Computed values

Within r2SCAN, an In atom (bonded to 6 O; 3.95 Å from the defect) at an O vacancy holding one H (charge +1; as H on metal; the missing O was bonded to 3 In; nearest metals In at 2.0 Å, In at 2.3 Å, In at 2.4 Å, In at 3.1 Å and In at 3.2 Å) in amorphous In-Zn oxide (In:Zn = 2:1) (remark: such values missed their lab check, which had only other elements; a learned potential made the glass; the structure isn't a minimum in HSE06) is found to have a ¹¹⁵In nuclear quadrupole coupling constant (C_Q) of -155 MHz and an EFG asymmetry parameter η of 0.86.
An In atom (bonded to 6 O; 3.89 Å from the defect) at an O vacancy with one H 2.8 Å away (charge -1; as H on metal; the missing O was bonded to 3 In and 1 Ga; the metals nearest to the vacant site are Ga at 1.4 Å, In at 2.0 Å, In at 2.5 Å, In at 3.6 Å and Ga at 3.9 Å) in non-crystalline In–Ga–Zn oxide with [In]:[Ga]:[Zn] = 3:1:1 was studied in r2SCAN (remark: such values missed their lab check, which had only other elements; a learned potential made the glass; metals trap two of the electrons, and in HSE06 such forms are almost never as stable as charge +1), where its ¹¹⁵In nuclear quadrupole coupling constant (C_Q) equals 163 MHz and its EFG asymmetry parameter η equals 0.78.
An In atom (bonded to 6 O at 2.08 to 2.30 Å) in amorphous In-Ga-O with In:Ga = 1:1 (defect-free, melt-quenched sample 6) was studied in r2SCAN (remark: such values missed their lab check, which had only other elements; a learned potential made the glass), where its ¹¹⁵In nuclear quadrupole coupling constant (C_Q) equals 262 MHz and its EFG asymmetry parameter η equals 0.64.
An In atom (bonded to 5 O at 2.06 to 2.24 Å) in amorphous In-Ga-O with In:Ga = 2:1 (defect-free, melt-quenched sample 7) was studied in HSE06 on r2SCAN geometries (remark: such values missed their lab check, which had only other elements; a learned potential made the glass), where its ¹¹⁵In nuclear quadrupole coupling constant (C_Q) equals 240 MHz.
Within HSE06 on r2SCAN geometries, an In atom (bonded to 4 O; to 5 O without the defect; 2.29 Å from the defect) at an O vacancy (charge 0; the missing O was bonded to 2 In and 1 Ga; nearest metals In at 1.6 Å, Ga at 1.6 Å, In at 2.3 Å, In at 3.2 Å and Ga at 3.5 Å) in amorphous In-Ga-O with In:Ga = 3:1 (remark: such values missed their lab check, which had only other elements; a learned potential made the glass) is found to have a ¹¹⁵In nuclear quadrupole coupling constant (C_Q) of -389 MHz.
An In atom (bonded to 5 O; 3.41 Å from the defect) at interstitial H (charge -1; as H on metal; nearest metals Zn at 1.6 Å, In at 1.8 Å, Zn at 2.3 Å, Zn at 3.3 Å and In at 3.4 Å) in amorphous In-Zn-O with In:Zn = 1:2 was studied in HSE06 on r2SCAN geometries (remark: such values missed their lab check, which had only other elements; a learned potential made the glass; usually not the lowest form at this charge; the sign means little, as η is near 1), where its ¹¹⁵In nuclear quadrupole coupling constant (C_Q) equals -234 MHz.
An In atom (bonded to 5 O; 2.66 Å from the defect) at interstitial H (charge -1; as a hydroxyl; nearest metals Ga at 2.4 Å, In at 2.7 Å, In at 2.7 Å, In at 2.9 Å and In at 3.1 Å) in non-crystalline In–Ga–Zn oxide with [In]:[Ga]:[Zn] = 4:1:1 was studied in LAK on r2SCAN geometries (remark: such values missed their lab check, which had only other elements; a learned potential made the glass; metals trap two of the electrons, and in HSE06 such forms are almost never as stable as charge +1; includes a lasting rearrangement of the glass), where its ¹¹⁵In nuclear quadrupole coupling constant (C_Q) equals 370 MHz.
Within r2SCAN, an In atom (bonded to 5 O at 2.05 to 2.20 Å) in amorphous In-Zn-O with In:Zn = 5:1 (defect-free, melt-quenched sample 3) (remark: such values missed their lab check, which had only other elements; a learned potential made the glass; the sign means little, as η is near 1) is found to have a ¹¹⁵In nuclear quadrupole coupling constant (C_Q) of -156 MHz and an EFG asymmetry parameter η of 0.98.
Within HSE06 on r2SCAN geometries, an In atom (bonded to 6 O; 3.58 Å from the defect) at an O vacancy holding one H (charge -1; as H on metal; the missing O was bonded to 1 In, 2 Ga and 1 Zn; nearest metals Ga at 1.8 Å, In at 1.9 Å, Ga at 2.3 Å, Zn at 2.3 Å and Ga at 3.5 Å) in non-crystalline In–Ga–Zn oxide with [In]:[Ga]:[Zn] = 3:2:1 (remark: such values missed their lab check, which had only other elements; a learned potential made the glass; metals trap two of the electrons, and in HSE06 such forms are almost never as stable as charge +1) is found to have a ¹¹⁵In nuclear quadrupole coupling constant (C_Q) of 152 MHz.
An In atom (with a share of the trapped electrons; neighbours O at 2.06, 2.16, 2.18 and 2.43 Å; nearest metal In at 2.85 Å; 2.09 Å from the defect) at an O vacancy holding one H (charge -1; as H on metal; the missing O was bonded to 3 In and 1 Zn; nearest metals In at 2.1 Å, In at 2.1 Å, Zn at 2.2 Å, In at 2.6 Å and Zn at 3.7 Å) in amorphous In-Ga-Zn oxide (In:Ga:Zn = 10:1:1) was studied in HSE06 on r2SCAN geometries (remark: such values missed their lab check, which had only other elements; a learned potential made the glass; it may ionize in a larger cell; metals trap two of the electrons, and in HSE06 such forms are almost never as stable as charge +1), where its ¹¹⁵In nuclear quadrupole coupling constant (C_Q) equals -233 MHz and its EFG asymmetry parameter η equals 0.56.
Within LAK on r2SCAN geometries, an In atom (bonded to 6 O; to 5 O without the defect; 3.54 Å from the defect) at an O vacancy (charge 0; the missing O was bonded to 2 In, 1 Ga and 1 Zn; nearest metals Zn at 1.6 Å, Ga at 1.7 Å, In at 2.4 Å, In at 2.6 Å and In at 3.5 Å) in non-crystalline In–Ga–Zn oxide with [In]:[Ga]:[Zn] = 2:3:1 (remark: such values missed their lab check, which had only other elements; a learned potential made the glass; the sign means little, as η is near 1) is found to have a ¹¹⁵In nuclear quadrupole coupling constant (C_Q) of 255 MHz.
An In atom (bonded to 6 O at 2.11 to 2.28 Å) in non-crystalline In₂O₃ (defect-free, melt-quenched sample 5) was studied in HSE06 on r2SCAN geometries (remark: such values missed their lab check, which had only other elements; a learned potential made the glass), where its ¹¹⁵In nuclear quadrupole coupling constant (C_Q) equals -180 MHz.
An In atom (bonded to 5 O; to 6 O without the defect; 2.77 Å from the defect) at an O vacancy (charge 0; the missing O was bonded to 3 In and 1 Ga; nearest metals Ga at 1.8 Å, In at 2.0 Å, In at 2.0 Å, In at 2.8 Å and In at 3.6 Å) in amorphous In-Ga-O with In:Ga = 1:2 was studied in HSE06 on r2SCAN geometries (remark: such values missed their lab check, which had only other elements; a learned potential made the glass), where its ¹¹⁵In nuclear quadrupole coupling constant (C_Q) equals 278 MHz.
Within HSE06 on r2SCAN geometries, an In atom (bonded to 5 O; 2.94 Å from the defect) at interstitial H (charge +1; as a hydroxyl; nearest metals In at 2.5 Å, Ga at 2.5 Å, Zn at 2.9 Å, In at 2.9 Å and In at 3.1 Å) in amorphous In-Ga-Zn oxide (In:Ga:Zn = 5:1:3) (remark: such values missed their lab check, which had only other elements; a learned potential made the glass; includes a lasting rearrangement of the glass) is found to have a ¹¹⁵In nuclear quadrupole coupling constant (C_Q) of -316 MHz.
An In atom (bonded to 4 O at 2.05 to 2.11 Å) in amorphous In-Ga-Zn oxide (In:Ga:Zn = 1:4:1) (defect-free, quenched sample 8) was studied in r2SCAN (remark: such values missed their lab check, which had only other elements; a learned potential made the glass), where its ¹¹⁵In nuclear quadrupole coupling constant (C_Q) equals 221 MHz and its EFG asymmetry parameter η equals 0.71.
Within HSE06 on r2SCAN geometries, an In atom (bonded to 6 O; to 5 O without the defect; 3.65 Å from the defect) at an O vacancy (charge +2; the missing O was bonded to 1 In and 3 Zn; nearest metals Zn at 1.9 Å, Zn at 2.4 Å, Zn at 2.4 Å, In at 2.6 Å and Zn at 3.1 Å) in non-crystalline In–Ga–Zn oxide with [In]:[Ga]:[Zn] = 2:1:2 (remark: such values missed their lab check, which had only other elements; a learned potential made the glass) is found to have a ¹¹⁵In nuclear quadrupole coupling constant (C_Q) of -352 MHz.
Within HSE06 on r2SCAN geometries, an In atom (bonded to 5 O at 2.06 to 2.43 Å) in non-crystalline In–Ga–Zn oxide with [In]:[Ga]:[Zn] = 5:1:6 (defect-free, melt-quenched sample 7) (remark: such values missed their lab check, which had only other elements; a learned potential made the glass) is found to have a ¹¹⁵In nuclear quadrupole coupling constant (C_Q) of 80 MHz.
Within r2SCAN, an In atom (bonded to 6 O; 3.79 Å from the defect) at interstitial H (charge +1; as a hydroxyl; nearest metals Zn at 2.5 Å, In at 2.7 Å, Zn at 3.0 Å, Zn at 3.1 Å and Ga at 3.4 Å) in InGaZnO₄ in a low-density amorphous state at 5.24 g/cm³ (remark: such values missed their lab check, which had only other elements; a learned potential made the glass; includes a lasting rearrangement of the glass) is found to have a ¹¹⁵In nuclear quadrupole coupling constant (C_Q) of -108 MHz and an EFG asymmetry parameter η of 0.78.